Calculated properties

According to LDA, MgY2O4 (I4/mmm) has a computed band gap of 3.03 eV.
According to EAM (force field), Fe2Co3Pd3 (Fmmm) (remark: without LO-TO splitting) has a top optical phonon of 268 cm-1.
According to rev-vdW-DF2, Fe2SSe (P4/nmm) (remark: doubtful) has a lattice constant a of 3.600 Å, a lattice constant c of 10.47 Å, a density of 5.450 g/cm³, a mean distance to the nearest neighbour of 2.233 Å, a shortest distance from S to its first shell of neighbours of 2.169 Å and a longest distance from S to its first shell of neighbours of 2.169 Å.
According to r2SCAN, ordered NiGe0.5Si0.5 (P2_1/m) (+2% biaxial strain in the (001) plane) has a density of states within about 0.4 eV of the Fermi level of 0.259 states/eV per atom.